{"compound": "Sn5SSeTe3", "space_group": "Cm", "method": "PET-MAD-S 1.6 (machine-learned potential)", "remark": "without LO-TO splitting", "highest zone-center phonon [cm-1]": 203}
{"compound": "Ag2CdSiSeTe3", "space_group": "Cm", "method": "PET-OMat-S (machine-learned potential)", "bulk modulus [GPa]": 40}
{"compound": "Mg5S4Te", "space_group": "I-4m2", "system": "+1% biaxial strain in the (001) plane", "method": "r²SCAN+D3(BJ)-ATM", "volume [Å³/atom]": 24.4}
{"compound": "V-Mo compound V6Mo", "space_group": "R-3", "system": "-1.5% biaxial strain in the (0001) plane", "method": "r2SCAN", "remark": "without LO-TO splitting", "highest zone-center phonon [cm-1]": 262}